{"compound": "diamond cubic silicon", "space_group": "Fd-3m", "system": "Ag–H complex (Ag_Si–H_i), overall spin moment 1 μB when the defect charge is -1, 0 μB when it is -2", "method": "HSE06", "remark": "one charge would lose its carrier to a band; this level is far from its measurements", "(−/2−) level relative to the valence band maximum [eV]": 1.14, "(−/2−) level's depth below the conduction band minimum [eV]": 0.00}
{"compound": "an adatom of Cr on free-standing monolayer 2H-WSe2", "method": "r2SCAN+rVV10", "remark": "such values missed their lab check", "(+/0) level relative to the valence band maximum [eV]": 0.79, "(+/0) level's depth below the conduction band minimum [eV]": 0.91, "ε(+1/0) vs. vacuum [eV]": -4.56}
{"compound": "excess Mo atom in non-crystalline La2O3", "system": "ensemble mean over amorphous models, lowest-energy site in each", "method": "r²SCAN", "remark": "not checked against measurements; a learned potential made the glass", "(6+/5+) level relative to the valence band maximum [eV]": 1.52, "(5+/4+) level relative to the valence band maximum [eV]": 1.94, "(4+/3+) level relative to the valence band maximum [eV]": 2.24}
{"compound": "o-hafnia", "space_group": "Pca2_1", "system": "C on the Hf site", "method": "r2SCAN with HSE06 band edges", "remark": "an unsure finite-size correction; a charge may not be stable; the host's gap may be too narrow", "(3−/4−) level relative to the valence band maximum [eV]": 4.95, "(3−/4−) level's depth below the conduction band minimum [eV]": 1.13}
{"compound": "ordered Hf0.5Zr0.5O2", "space_group": "Pc", "system": "Cu on the Hf site, net magnetization 3 μB (q = +2), 4 μB (q = +1), metastable geometry for q = +1", "method": "HISS", "remark": "the same atoms are lower as another defect; one charge is never the lowest (negative U); this method missed its lab check", "(2+/+) level relative to the valence band maximum [eV]": 1.18, "(2+/+) level's depth below the conduction band minimum [eV]": 5.32}
{"compound": "ordered Sc0.125Al0.875N", "space_group": "Cm", "system": "Ru on the Sc site, chemically ordered alloy", "method": "HSE06", "remark": "less sure for a partly filled d or f shell; a charge may not be stable; the host's gap may be too narrow", "(3+/2+) level relative to the valence band maximum [eV]": 0.30, "(3+/2+) level's depth below the conduction band minimum [eV]": 5.08}
{"compound": "excess Sn atom in non-crystalline SiO2", "system": "ensemble mean over amorphous models, lowest-energy site in each", "method": "HSE06 on r2SCAN geometries", "remark": "not checked against measurements; a learned potential made the glass", "(2+/+) level relative to the valence band maximum [eV]": 3.29, "(+/0) level relative to the valence band maximum [eV]": 4.41}
{"compound": "ferroelectric lithium tantalate", "system": "Zr on the Ta site", "method": "r2SCAN with HSE06 band edges + a polaron self-interaction correction", "remark": "less sure for a partly filled d or f shell; the host's gap is unsure; this method missed its lab check", "(3+/0) level relative to the valence band maximum [eV]": 0.94, "(3+/0) level's depth below the conduction band minimum [eV]": 4.49, "(0/−) level relative to the valence band maximum [eV]": 1.04, "(0/−) level's depth below the conduction band minimum [eV]": 4.40}
{"compound": "4H-silicon carbide", "space_group": "P6_3mc", "system": "N interstitial, net magnetization 1 μB (q = 0), 0 μB (q = -1), metastable geometry for q = -1", "method": "DD-r2SCAN", "(0/−) level relative to the valence band maximum [eV]": 2.60, "(0/−) level's depth below the conduction band minimum [eV]": 0.90}
{"compound": "wurtzite AlN", "space_group": "P63mc", "system": "Zn on Al's site, net spin 2 μB at charge +1 and 1 μB at charge 0", "method": "HISS", "remark": "this method missed its lab check", "(+/0) level relative to the valence band maximum [eV]": 0.42, "(+/0) level's depth below the conduction band minimum [eV]": 6.20}
{"compound": "zincite (zinc oxide)", "system": "La on the Zn site", "method": "DD-RSH-CAM + a hydrogenic model with r2SCAN's band mass", "remark": "less sure for a partly filled d or f shell; the host's gap may be too wide; this method missed its lab check", "(+/0) level relative to the valence band maximum [eV]": 3.91, "(+/0) level's depth below the conduction band minimum [eV]": 0.03}
{"compound": "zinc-blende Si0.5Ge0.5", "system": "Co on the Si site, atomically ordered alloy, global-minimum geometry for each charge state q", "method": "DD-r2SCAN", "remark": "not checked against measurements", "(0/−) level relative to the valence band maximum [eV]": 0.36, "pressure dependence of the (0/-1) level above EV, d(ET − EV)/dP [meV/GPa]": 6, "rate of change with pressure of EC − ET for the (0/-1) level [meV/GPa]": -22}